Computed values

With ωB97M-V//ωB97X-D3(BJ), we obtain for removal of one neutral oxygen atom from gaseous NCO⁻ to leave CN⁻ (parent molecule: the neutral radical of the isocyanato ligand) (remark: not checked against measurements) a 0 K dissociation energy of 5.46 eV.
With HSE06-D3(BJ)//r²SCAN+rVV10, we obtain for the reaction O-H* + TiCl4 → O-TiCl3* + HCl (first ligand exchange) on hydroxylated monoclinic-phase HfO₂ (1̄11), OH site density 2.3 per nm² terminal plus 2.3 per nm² bridging (1.31 nm² cell) (remark: r2SCAN+rVV10 missed its lab check on barriers; a lower path may exist) an activation energy from the adsorbed state of 0.40 eV, a saddle-point energy relative to the separated reactants of -1.71 eV and a reverse reaction barrier relative to the adsorbed product state of 0.77 eV.
Calculations on the gas-phase reaction Fe(dmbd)(CO)3 → Fe(CO)3 + dmbd (dmbd: 2,3-dimethylbutadiene) with a collision-limit estimate on ωB97M-V//PBE0-D3(BJ) (remark: not checked against measurements; unsure, as CCSD(T) disagrees) yield an upper-limit estimate of log10(k∞ / s⁻¹) at T = 200 °C of -4.8, an upper-limit estimate of log10(k∞ / s⁻¹) at T = 300 °C of -0.3 and an upper-limit estimate of log10(k∞ / s⁻¹) at T = 400 °C of 2.9.
Calculations on the initial uptake of bis(ethylcyclopentadienyl)ruthenium after the inhibitor 3-hexyne (100 Pa; a full layer wherever it stays) on clean Ru(0001) vs. amorphous Al₂O₃ with 7.2 OH/nm² (precursor at 10 Pa) with transition-state theory on optB88-vdW//r²SCAN+rVV10 (no better than guessing on published processes) (remark: r2SCAN+rVV10 missed its lab check on sticking probabilities; first steps on ideal surfaces, not a film's selectivity; one patch of a glass that a learned potential made; the slab has a lower form; this approach missed its lab check on selectivity; uptake on Ru(0001) is rough) yield a log10(R_Ru(0001)/R_Al₂O₃) for uptake at 250 °C of -2.8 and a log10(R_Ru(0001)/R_Al₂O₃) for uptake at 350 °C of -2.2.
With r²SCAN with HSE06 band edges, we obtain for interstitial vanadium (V, which isn't a vacancy) in diamond cubic Si (Fd-3m) (remark: a lower state may be missing) a ZPL energy for electron capture by the +2 charge state of 0.71 eV, a Franck–Condon shift for electron capture at charge +2 of 0.03 eV and a photoluminescence linewidth at 300 K for recombination of a conduction-band electron with the defect in charge state +2 of 0.09 eV.
Calculations on N₂O on amorphous InGaZnO₄ with 6.9 OH/nm² (coverage 0.86 per nm², intact) with RPBE-D3//r²SCAN+rVV10 (remark: not checked against measurements; one small patch, and a learned potential made the glass; the surface is metastable, as it has a lower form) yield an adsorption energy (negative if bound) of -0.27 eV.
With ωB97M-V//ωB97X-D3(BJ), we obtain for gaseous Ge(SiH3)3 (name: tris(silyl)germanium) a Ge(4p) character of the attached electron's orbital at the anion's equilibrium geometry of 56 %, a Ge(4s) character of the attached electron's orbital at the anion's equilibrium geometry of 18 %, a H(1s) character of the attached electron's orbital at the anion's equilibrium geometry of 13 %, a Si(3p) character of the attached electron's orbital at the anion's equilibrium geometry of 9 % and a root-mean-square radius of the excess electron's orbital at the optimized anion geometry of 2.1 Å.
With r²SCAN+rVV10, we obtain for monoclinic (P21/c) ZrO₂ with Ga on 3.12% of cation sites and F on 1.56% of anion sites (stress-free, one quasi-random Zr31GaO63F cell) (remark: not checked against measurements) a BH of 173 GPa and a shear modulus G (VRH) of 87 GPa.